Computed values

We ran transition-state theory on ωB97M-V//r²SCAN+rVV10 on the reaction Hf(NMe2)4 → HfC8H24N4(H)* (in which the surface's O-H bond parts, with what it took from the surface in brackets; Hf(NMe2)4 = tetrakis(dimethylamido)hafnium) at a full inhibitor layer of butanoic acid (bound by nPrCOOH + OH* → C4H7O2* + H2O; 5.0 per nm²) on amorphous HfO₂ film surface with an areal OH density of 6.7/nm² (surface cell area 1.19 nm², p = 10 Pa) (remark: not checked against measurements; a higher saddle may lie on the way; a surface atom is drawn up, over an unknown barrier; an unconfirmed saddle; one patch of a glass that a learned potential made; with estimated vibrations) and found that its base-10 logarithm of the unimolecular rate constant from the adsorbed state in s⁻¹ at 250 °C is -22.2.